First-principles data

Al6Co [R-3m] (ferromagnetic (11-20) sheets with alternating magnetization) was studied in DFT (PBEsol), where its volumetric mass density equals 3.507 g cm⁻³ and its ⟨d_NN⟩ equals 2.637 Å.

Within HSE06+D3, C9H6FNO3Se [P-1] is found to have a volumetric mass density of 1.948 g cm⁻³, a ⟨d_NN⟩ of 1.246 Å, a c of 11.59 Å and a mean bond length between the Se site and its 4 nearest neighbours of 1.701 Å.

NiTiO3 [R32] (R32 order with 88% unlike pairs) was studied in DFT (r2SCAN) (remark: not the ground state), where its volumetric mass density equals 5.141 g cm⁻³, its ⟨d_NN⟩ equals 1.955 Å, its a equals 5.003 Å and its c equals 27.64 Å. Measurements on NiTiO3 (R-3) find a density of 5.097 g/cm³.

CoAu5 [Cmmm] was studied in DFT (PBEsol), where its volumetric mass density equals 17.98 g cm⁻³, its ⟨d_NN⟩ equals 2.790 Å, its a equals 3.996 Å, its unit cell dimension b equals 12.03 Å, its c equals 4.010 Å and its mean bond length between the Au site and its 12 nearest neighbours equals 2.838 Å.

Within hybrid DFT (HSE06), CaCl2-type SnO2 [Pnnm] is found to have a volumetric mass density of 6.921 g cm⁻³, a ⟨d_NN⟩ of 2.060 Å, an a of 4.758 Å, a unit cell dimension b of 4.760 Å, a c of 3.193 Å and a mean bond length between the Sn site and its 6 nearest neighbours of 2.061 Å. In experiments on SnO2 (P42/mnm), the density is 6.95 g/cm³ (298 K).

Co3V2Ti3 [Immm] was studied in DFT (r2SCAN), where its volumetric mass density equals 6.579 g cm⁻³, its ⟨d_NN⟩ equals 2.542 Å, its a equals 2.965 Å, its unit cell dimension b equals 4.160 Å, its c equals 17.28 Å and its mean bond length between the Co site and its 8 nearest neighbours equals 2.572 Å.

Within DFT (PBEsol), Nb2Se5 [C2/m] is found to have a volumetric mass density of 5.205 g cm⁻³, a ⟨d_NN⟩ of 2.457 Å, an a of 35.16 Å, a unit cell dimension b of 4.895 Å, a c of 21.26 Å and a ∠(a, c) of the conventional cell of 125.9 °.

SnSe [P63mc] was studied in rev-vdW-DF2, where its volumetric mass density equals 5.637 g cm⁻³, its ⟨d_NN⟩ equals 2.761 Å, its a equals 4.075 Å, its c equals 16.20 Å and its mean bond length between the Sn site and its 3 nearest neighbours equals 2.761 Å. When SnSe (Pnma) is measured, the density is 6.2 g/cm³.